DFT results

Q: What does DFT-r2SCAN give for Ge_Sb at the Ga core of the 90° Shockley partial dislocation in cubic GaSb (F-43m) (Burgers vector 1/6⟨112⟩, line along ⟨110⟩, glide plane (111), core structure: glide set, with the double-period reconstruction, one defect per 17.3 Å of line)?
A: The distance from Ge to its nearest atom (in the bulk, charge -1) is 2.46 Å and the Löwdin charge of Ge (in the bulk, charge -1) is -0.10 e.